Task: estimate the DFT (r2SCAN) result for BaSm5Al3Si9ON20 (P1).
Answer: bulk modulus 166 GPa

Task: estimate the DFT-PBEsol result for Zn16Se15Br (#8).
Answer: magnetic moment 0.00 μB/atom

Q: What does DFT (r2SCAN) give for the SrPd4Si2 (221) surface (#136)?
A: The surface energy is 1.16 J/m2.

Q: What does the study of a defect (r²SCAN, against HSE06's band edges) give for the point defect Co_{i} in PtSi64 (#166)?
A: The defect's formation energy in mid-gap, under the growth that favours it is 2.41 eV and the interstitial's formation energy in mid-gap, from its element is 1.17 eV.

Task: estimate the r²SCAN+D4 result for Y2N (#166).
Answer: largest atomic moment 0.13 μB, magnetisation 0.00 T, size of the spin polarisation at Fermi level 0.00 % and lead of parallel spins over the best other order -14 meV per magnetic atom

Q: What does r²SCAN+rVV10 give for TlF (#221)?
A: The density is 10.08 g/cm³, the energy above competing phases is 90 meV/atom and the cohesive energy is 3.42 eV/atom.
Experimentally, TlF (Pbcm) has a density of 8.23 g/cm³ (277 K) and a cohesive energy of 582 kJ/mol (heats of formation).

Task: estimate the r²SCAN+rVV10 result for the Hf2Cr2C3 (101) surface (#12).
Answer: work function 3.94 eV

Q: What does DFT (r2SCAN) give for the (001) surface of CuAu-ordered InGaP2 (P-4m2)?
A: The surface energy is 1.01 J/m2.

Q: What does r²SCAN+rVV10 give for the InGa2As3 (010) surface (#9)?
A: The semilocal electron affinity is 4.44 eV and the semilocal ionisation energy is 5.08 eV.

Q: What does hybrid DFT (HSE06) give for As4Te3Se3 (#8)?
A: The calculated least direct gap is 0.72 eV and the calculated band gap with spin-orbit coupling is 0.61 eV.
In experiments on As2Se1.5Te1.5 (alloy, amorphous), the optical gap is 0.94 eV (optical absorption edge).

Q: What does the study of a defect (r²SCAN+rVV10, against HSE06's band edges) give for the point defect Ga_{i} in Bi4SeS5 (#12)?
A: The defect's formation energy in mid-gap, under the growth that favours it is -1.75 eV and the interstitial's formation energy in mid-gap, from its element is -2.75 eV.

Q: What does HSEsol give for Mg8Hg8Cd16OSe31 (#8)?
A: The volume is 27.1 Å³/atom.

Task: estimate the DFT (r2SCAN) result for Co2Pd3 (#166).
Answer: formation energy 0.05 eV/atom

Task: estimate the DFT (r2SCAN) result for CaHf15Ge16 (#8).
Answer: shear modulus 66 GPa and Young's modulus 169 GPa

Task: estimate the r²SCAN+rVV10 result for the Ba2AuInO4 (110) surface (#123).
Answer: semilocal electron affinity 2.99 eV and semilocal ionisation energy 4.95 eV

Q: What does r²SCAN+rVV10 give for BaRh2Bi2 (#11)?
A: The formation energy is -0.52 eV/atom.